compound	space group	case	method	remark	result	measured
MnCu3Al4	P4/mmm, #123	-	HISS	-	density of states N(E) averaged over approximately E_F ± 0.2 eV 0.191 states/eV per atom; near-E_F spin polarization -9.97 %; maximum local spin moment 3.604 μB	-
V8Cr	I4/mmm, #139	(100) surface plane, 17.7 Å slab	HSE03	doubtful: it includes the strain energy of another functional's geometry	surface formation energy 2.49 J/m^2	-
ordered Mg0.2Cd0.8Se	I-4, #82	(100) surface plane, 19.1 Å slab	LDA	-	calculated min. direct gap 0.435 eV	-
Ba4Mg5La	P4/mmm	-	PBEsol	without LO-TO splitting	highest optical phonon frequency at Γ 172 cm^-1	-
Cu3Al	P6_3/mmc, #194	(0001) surface plane, 8.4 Å slab	WC	doubtful: it includes the strain energy of another functional's geometry	surface formation energy 1.53 J/m^2	-
CdZnPb2As4	I-4, #82	-	HSE06	-	calculated band gap 0.00 eV	-
TiS2I2	-	Sb on the S site (site 1 of 2) in a sheet, substitution level 1/12	r2SCAN+D3(BJ)	doubtful	electron affinity 4.97 eV	-
Fe5Pt4Ni	Pmmm, #47	(110) surface plane, 4.3 Å slab	PBEsol	-	density of states N(E) averaged over approximately E_F ± 0.2 eV 0.912 states/eV per atom; maximum local spin moment 3.184 μB	-
CaSn3S4	Cmmm	Br substituting for S (next to 2 Ca and 4 Sn), 1 in 16	r2SCAN+SOC	-	calculated energy gap between occupied and unoccupied states 0.000 eV	-
SrPd2Au4	I4/mmm	-	PBEsol	-	density of states N(E) averaged over approximately E_F ± 0.2 eV 0.368 states/eV per atom; G_H 39.31 GPa; Hill-averaged Young's modulus 107.0 GPa; second-order elastic constant C11 171.7 GPa; second-order elastic constant C12 127.4 GPa; second-order elastic constant C13 84.80 GPa	-
LiCrBr4	-	neutral Cr vacancy in a sheet, 36-atom simulation cell	HSE06	-	calculated largest energy gap near the Fermi level 1.625 eV; net magnetic moment of the simulation cell (spin only) 12 μB; maximum local spin moment 2.917 μB	-
tantalum disulfide (TaS2)	Cmcm, #63	-	MS-PBEl	-	calculated band gap 0.00 eV	-
Fr2Tl3I5	C2/m, #12	(010) surface plane, 7.6 Å slab	r2SCAN	-	electron affinity 1.92 eV	-
RhCo4	R-3m, #166	(10-11) surface plane, 6.6 Å slab	r2SCAN	-	E_vac − E_F 4.52 eV	-
Sr2MgBiP	Cmc21	-	rMGGAC	-	electron effective mass 0.37 m₀	-
HfNiSi2	P4/nmm, #129	Pt on the Ni site, substitution level 1/8	HSE06	-	density of states N(E) averaged over approximately E_F ± 0.4 eV 0.431 states/eV per atom	-
Sc2ZnO4	R3m, #160	neutral Zn-on-Sc antisite defect (4-fold site), pure-element reservoirs, 28-atom supercell	LDA	doubtful: it includes the strain energy of another functional's geometry	formation enthalpy 7.02 eV	-
Cd2Hg2ZnTe5	I-4m2, #119	As on the Te site (next to 4 Hg), doped with 20% arsenic	HSE06	-	calculated largest energy gap near the Fermi level 0.496 eV; calculated energy gap between occupied and unoccupied states 0.000 eV	-
Mn2Ni5Si	Pbam, #55	-	TM	-	density of states N(E) averaged over approximately E_F ± 0.4 eV 0.522 states/eV per atom; near-E_F spin polarization -12.34 %; maximum local spin moment 3.394 μB	-
BeAg2SnTe4	I-42m, #121	-	PET-MAD-S 1.6 (machine-learned potential)	-	bulk modulus B 44 GPa	-
Hg4ZnSe4Te	Imm2, #44	-	Stillinger-Weber (force field)	without LO-TO splitting	highest optical phonon frequency at Γ 298 cm^-1	-
magnesium metasilicate (MgSiO3)	Imm2, #44	neutral O vacancy (site 4 of 4), 30-atom simulation cell	HSE06	-	calculated largest energy gap near the Fermi level 4.615 eV; calculated energy gap between occupied and unoccupied states 4.615 eV	undoped MgSiO3 (enstatite, Pbca): band gap 8.8 eV (300 K, normal-incidence specular reflectance)
W2PtPd3	Pmm2, #25	-	PBEsol	-	mean atomic volume 14.7 A^3/atom	-
scandium oxychloride (ScOCl)	Pmmn, #59	atomically thin sheet, 1L	HISS	-	ionisation energy 9.93 eV	-